## cesium silver oxide (CsAgO<sub>2</sub>) in Pmmm
PBEsol+D3(BJ) results
remark: doubtful: it includes the strain energy of another functional's geometry
formation energy: -0.66 eV/atom